{"formula": "metathesis reaction SiBr₄ + AlH(CH₃)₂ → SiHBr₃ + Al(CH₃)₂Br in the gas phase", "xc": "PBE0-D3(BJ)//ωB97X-D3(BJ)", "remark": "not checked against measurements", "reaction enthalpy at 298 K [kJ/mol]": -91.5}
{"formula": "metathesis reaction MoCl₄ + BH₃ → MoHCl₃ + BH₂Cl in the gas phase", "xc": "PBE0-D3(BJ)//ωB97X-D3(BJ)", "remark": "not checked against measurements", "reaction enthalpy at 298 K [kJ/mol]": 4.8}
{"formula": "gas-phase reaction WHCl4 → WCl3 + HCl", "xc": "r2SCAN-D4//PBE0-D3(BJ)", "remark": "not checked against measurements", "reaction enthalpy at 298 K [kJ/mol]": 150.5}
{"formula": "gas-phase reaction MoCl5 + cyclo[OSiH2OSiH2OSiH2OSiH2] → Mo(OSiH2OSiH2OSiH2OSiH2Cl)Cl4", "case": "second reactant: a molecular model of a siloxane ring of four Si; surface modeled: silica", "xc": "PW6B95-D3(BJ)//ωB97X-D3(BJ)", "remark": "not checked against measurements", "reaction enthalpy at 298 K [kJ/mol]": -42.1}
{"formula": "gas-phase reaction BH2(OMe) → BH + MeOH", "xc": "r2SCAN-D4//PBE0-D3(BJ)", "remark": "not checked against measurements; the program warned about an electronic state", "reaction enthalpy at 298 K [kJ/mol]": 521.1}
{"formula": "gas-phase reaction Al(CH3CH(CH2)CH3)F2 → AlHF2 + CH3C(CH2)CH3", "xc": "r2SCAN-D4//PBE0-D3(BJ)", "remark": "not checked against measurements", "reaction enthalpy at 298 K [kJ/mol]": 114.6}
{"formula": "gas-phase reaction AgEt → AgH + C2H4", "xc": "ωB97M-V//PBE0-D3(BJ)", "remark": "not checked against measurements", "reaction enthalpy at 298 K [kJ/mol]": 79.5, "Gibbs energy of reaction at 298 K and 1 bar [kJ/mol]": 42, "Gibbs energy of reaction at 500 K and 1 bar [kJ/mol]": 16, "Gibbs energy of reaction at 700 K and 1 bar [kJ/mol]": -10}
{"formula": "gas-phase reaction SiH3N(C(CH3)(NCH3))(CH3) → SiHN(C(CH3)(NCH3))(CH3) + H2", "xc": "rev-vdW-DF2//PBE0-D3(BJ)", "remark": "not checked against measurements", "reaction enthalpy at 298 K [kJ/mol]": 93.6}
{"formula": "gas-phase reaction InMe2(O2CH) → InHMe2 + CO2", "xc": "ωB97M-V//PBE0-D3(BJ)", "remark": "not checked against measurements", "reaction enthalpy at 298 K [kJ/mol]": 113.6, "Gibbs energy of reaction at 298 K and 1 bar [kJ/mol]": 70, "Gibbs energy of reaction at 500 K and 1 bar [kJ/mol]": 39, "Gibbs energy of reaction at 700 K and 1 bar [kJ/mol]": 9}
{"formula": "formation of Sn(SiH₂Cl)Cl₃ from SnCl₄ and SiH₂ via gas-phase insertion", "xc": "ωB97M-V//ωB97X-D3(BJ)", "reaction enthalpy at 298 K [kJ/mol]": -268.5, "Gibbs energy of reaction at 100 °C and 1 bar [kJ/mol]": -217.7, "Gibbs energy of reaction at 200 °C and 1 bar [kJ/mol]": -203.1, "Gibbs energy of reaction at 300 °C and 1 bar [kJ/mol]": -188.5, "Gibbs energy of reaction at 400 °C and 1 bar [kJ/mol]": -173.9}
{"formula": "the gas-phase reaction SiFI3 → SiFI + I2", "xc": "optB88-vdW//PBE0-D3(BJ)", "remark": "not checked against measurements", "reaction enthalpy at 298 K [kJ/mol]": 248.2}
{"formula": "protolytic ligand substitution of TaCl₅(g) with (CH₃)₃CNH₂(g) that produces Ta((CH₃)₃CNH)Cl₄(g) and releases HCl(g)", "xc": "r2SCAN-D4//ωB97X-D3(BJ)", "remark": "the same calculation in ωB97M-V missed its lab check on transition metals' reaction enthalpies", "reaction enthalpy at 298 K [kJ/mol]": 21.6}